First-principles data

beta-Ga2O3 (C2/m), Be on Ga's site next to In on Ga's site, charge -1, on the Ga site with 4 O at 1.84 to 1.87 Å and the Ga site with 6 O at 1.94 to 2.07 Å, atom: O with 1 Be at 1.65 Å, 1 Ga at 1.91 Å and 1 In at 2.08 Å, 1.7 Å from the defect / PBEsol ΔSCF on r2SCAN geometries (remark: such values missed their lab check) / O 1s core-level shift relative to the same site in the perfect crystal: -1.10 eV / O 1s core-level binding energy shift relative to the average over O sites in the perfect crystal: -1.32 eV
clean wurtzite ZnO(10-10), O atom (in C9H21O3Ti; bonded to C and Ti) of the adsorbed product of the step Ti(OiPr)4 → Ti(OiPr)3* + OiPr*, surface coverage 0.75 nm⁻² / HSE06 ΔSCF on r2SCAN+rVV10 geometries (remark: not checked against measurements; the product may have lower forms) / core-level O 1s binding-energy shift relative to O bonded to C and Ti in gaseous Ti(OiPr)4: 0.81 eV